Computed values

crystal & symmetry & case & theory & index of refraction at λ = 193 nm (if hν is below the direct bandgap) & birefringence at 193 nm (if below the direct band gap) \\
\hline
Rb(AsF3)(BF4) & P2_13 & gap: HSE06, wavelength: 193, thickness: 500 & r2SCAN with independent particles and HSE06's gap, at 193 nm & 1.54 & 0.000 \\